{"formula": "rhombohedral Sc4Ag2InAl", "sg": "R-3m", "xc": "HSE12s", "computed band gap E_g [eV]": 0.0}
{"formula": "tetragonal WCo2Zn", "sg": "P4/mmm", "xc": "r2SCAN-L", "ΔE_f [eV atom⁻¹]": 0.0}
{"formula": "tetragonal Ba2AuAg3Ge4", "sg": "P-4m2", "xc": "PET-OMAD-S (machine-learned potential)", "atomic volume [Å^3/atom]": 22}
{"formula": "MoSbF6", "sg": "R-3", "xc": "r2SCANh", "highest spin magnetic moment among all atomic sites [μ_B]": 2.607}
{"formula": "CsCl-type ErZn", "xc": "DFT (PBEsol)", "density of electronic states g(E) within roughly 0.2 eV on either side of the Fermi level [states/eV per atom]": 2.833, "⟨v_F⟩ [10⁵ m/s]": 1.032, "spin polarization near the Fermi level [%]": -78.02, "highest spin magnetic moment among all atomic sites [μ_B]": 2.435}
{"formula": "tetragonal Ta2FeSi2", "sg": "P4/mbm", "xc": "DFT (r2SCAN)", "atomic volume [Å^3/atom]": 14}
{"formula": "hexagonal CrSnO2", "sg": "P6_3/mmc", "case": "collinear uudd ordering", "xc": "DFT (LDA)", "magnetic moment [μB per atom]": 0.0}
{"formula": "orthorhombic SrPd5Ga2", "sg": "Immm", "case": "biaxially strained by -1.2% in the (100) plane", "xc": "DFT (r2SCAN)", "density of electronic states g(E) within roughly 0.2 eV on either side of the Fermi level [states/eV per atom]": 0.278, "strain energy per atom [meV per atom]": 3.018, "average in-plane stress (tensile positive) [GPa]": -2.289}
{"formula": "triclinic Cs4SrCaMg2Bi4", "sg": "P1", "xc": "SevenNet-0 (machine-learned potential)", "remark": "doubtful: it relaxed to a cell whose proportions differ from the given one's by over 8%", "Voigt–Reuss–Hill shear modulus [GPa]": 7.59, "modulus of elasticity (Hill average) [GPa]": 19.42, "maximum phonon frequency at Γ (simulation cell) [cm-1]": 182.1, "energy relative to the ordered I-42m structure [meV per atom]": -4.221, "VRH Poisson's ratio": 0.280, "polycrystalline longitudinal sound velocity [km s⁻¹]": 2.272}
{"formula": "cubic MgPo", "sg": "F-43m", "xc": "DFT (LDA)", "direction-averaged hole mass m_h (harmonic mean) [m₀]": 0.212, "Voigt–Reuss–Hill shear modulus [GPa]": 9.10, "modulus of elasticity (Hill average) [GPa]": 25.01, "elastic stiffness constant C11 [GPa]": 39.72, "elastic stiffness constant C12 [GPa]": 29.60}
{"formula": "monoclinic SnGeS2Se2", "sg": "Cm", "case": "+2% biaxial strain parallel to (100), zero out-of-plane strain", "xc": "AK13", "remark": "doubtful", "effective mass of electrons [m₀]": 0.60}
{"formula": "rhombohedral CuAg2PCl6", "sg": "R3", "xc": "r2SCAN+D3(BJ)", "computed band gap E_g [eV]": 1.7}
{"formula": "tetragonal ZrWCoSi2", "sg": "I-4m2", "case": "biaxially strained by -1.5% in the (001) plane", "xc": "PBEsol+DMFT", "largest lasting magnetic moment of any d shell in the paramagnetic regime [μ_B]": 0.605, "maximum equal-time d-shell moment [μ_B]": 1.511, "m*/m_band": 1.531}
{"formula": "triclinic Ga3AlP2SbAs", "sg": "P1", "case": "under 2 GPa", "xc": "hybrid DFT (HSE06)", "computed min. direct gap [eV]": 1.099}
{"formula": "hexagonal U2Zr", "sg": "P6/mmm", "xc": "DFT (PBEsol)", "ΔE_f [eV atom⁻¹]": 0.1}
{"formula": "Ti4Se3Te5", "case": "two-dimensional (2D) nanosheet, using the Zr4Se3Te5 cell parameters", "xc": "DFT (r2SCAN)", "remark": "doubtful", "VBM depth below vacuum [eV]": 5.1}
{"formula": "kesterite Cu2ZnSnSe4", "sg": "I-4", "case": "+0.75% biaxial strain in the (110) plane", "xc": "SG4", "strain energy per atom [meV per atom]": 0.787, "average in-plane stress (tensile positive) [GPa]": 0.802}
{"formula": "cubic Mn", "sg": "Pm-3n", "xc": "PBEsol+DMFT", "largest lasting magnetic moment of any d shell in the paramagnetic regime [μ_B]": 0.638, "maximum equal-time d-shell moment [μ_B]": 2.112, "m*/m_band": 1.778}
{"formula": "orthorhombic Ag2PbSe3", "sg": "Cmc2_1", "xc": "DFT (r2SCAN)", "remark": "doubtful: it includes the strain energy of another functional's geometry", "ΔE_f [eV atom⁻¹]": -0.2}
{"formula": "monoclinic SrO4", "sg": "C2/c", "case": "+1.2% shear, axes [100] and [010]", "xc": "DFT (LDA)", "density of electronic states g(E) within roughly 0.2 eV on either side of the Fermi level [states/eV per atom]": 1.002, "strain energy per atom [meV per atom]": 0.122, "shear stress σ_s [GPa]": 0.317}
{"formula": "LiAlSe2", "sg": "R3m", "xc": "PBEsol+D3(BJ)", "atomic volume [Å^3/atom]": 22}
{"formula": "Mo4PtNi", "sg": "Pm", "case": "on the lattice of Ru4PtNi", "xc": "hybrid DFT (HSE06)", "density of electronic states g(E) within roughly 0.4 eV on either side of the Fermi level [states/eV per atom]": 0.592}
{"formula": "monoclinic FePt3Co8", "sg": "P2/m", "xc": "DFT (PBEsol)", "computed band gap E_g [eV]": 0.0}
{"formula": "hexagonal K6AsBi", "sg": "P-6m2", "case": "+1% biaxial strain parallel to (10-10), zero out-of-plane strain", "xc": "DFT (r2SCAN)", "strain energy per atom [meV per atom]": 0.679, "average in-plane stress (tensile positive) [GPa]": 0.294}